Q: What does r2SCAN on r2SCAN+rVV10 geometries give for an O atom (in O3; bonded to 2 O) of reacted O3 (turned into CH3O3 (with CH3 from the slab, on Si)) on (101) face of alpha-cristobalite (SiO2) bearing 4.9 silicon-bonded CH3 groups per square nanometer (surface coverage 0.61 nm⁻²) (remark: other products may be lower)?
A: The O Bader charge (ground state) is -0.07 e.

Task: estimate the r2SCAN result for the Al self-interstitial in α-Al2O3 (charge +3, atom: O with 5 Al at 1.85 to 2.15 Å, 1.9 Å from the defect).
Answer: net Bader charge on O in the ground state -1.69 e and defect-induced change in the Bader charge on oxygen -0.02 e